DFT results

r2SCAN+U gives BaY2CoO5 [Pnma] a magnetization M of 0.00 μB per atom. r2SCAN predicts that monoclinic Fe2NiPt8 [C2/m] has a magnetization M of 0.93 μB per atom. r2SCAN predicts that rhombohedral Li3Ce3HfS8 [R-3m] has a magnetization M of 0.00 μB per atom. r2SCAN+rVV10 predicts that trigonal Rb3Cu2CdCl9 [P-3m1] has a magnetization M of 0.00 μB per atom. r2SCAN gives CoGa2Se4 [I-4] a magnetization M of 0.00 μB per atom. r2SCAN+rVV10 gives HgPuI2 [R3m] a magnetization M of 1.50 μB per atom. r2SCAN predicts that cubic Sc2Co21B6 [Fm-3m] has a magnetization M of 1.00 μB per atom. r2SCAN+rVV10 gives KCrSnSe4 [Pm] a magnetization M of 0.00 μB per atom. r2SCAN+rVV10 predicts that triclinic MgRu2O8 [P1] has a magnetization M of 0.18 μB per atom. r2SCAN+U predicts that trigonal BaCr(PO4)2 [P-3] has a magnetization M of 0.17 μB per atom. r2SCAN+rVV10 gives Tl3Sc3PaSe8 [R-3m] a magnetization M of 0.00 μB per atom. r2SCAN predicts that cubic K2HfOsO6 [Fm-3m] has a magnetization M of 0.00 μB per atom. r2SCAN gives trigonal CaNpTcO6 [P-31c] a magnetization M of 0.44 μB per atom. r2SCAN predicts that AcCrOTe2 [C2/m] has a magnetization M of 0.00 μB per atom. r2SCAN predicts that tetragonal Fe3Rh4In [P4/mmm] has a magnetization M of 1.68 μB per atom. r2SCAN gives tetragonal NiRh4Ir4 [I4/mmm] a magnetization M of 0.00 μB per atom. r2SCAN+U predicts that monoclinic CsBa2MoF8 [P2/m] has a magnetization M of 0.00 μB per atom. r2SCAN+U predicts that monoclinic SrCrF5 [C2/c] has a magnetization M of 0.00 μB per atom. r2SCAN+U+rVV10 gives monoclinic Co4(C2O4)(PO4)2·2H2O [P21/c] a magnetization M of 0.00 μB per atom. r2SCAN predicts that tetragonal LaFe4Al8 [I4/mmm] has a magnetization M of 0.00 μB per atom. r2SCAN+rVV10 predicts that Tl3ScPu2Se6 [C2/m] has a magnetization M of 0.00 μB per atom. r2SCAN gives trigonal Ba3MgRh2O9 [P-3m1] a magnetization M of 0.00 μB per atom. r2SCAN gives tetragonal La2MgZrO [P4/mmm] a magnetization M of 0.00 μB per atom. r2SCAN predicts that Han purple (BaCuSi2O6) [I41/acd] has a magnetization M of 0.00 μB per atom.